Simulation summary

r²SCAN, from the Fermi surface run on ZrTi₂ (P6/mmm) finished: mean plasma frequency = 2.63 eV
r²SCAN, from the Fermi surface run on CsSr₂LaNi₈P₈ (P4/nmm) finished: mean plasma frequency = 4.13 eV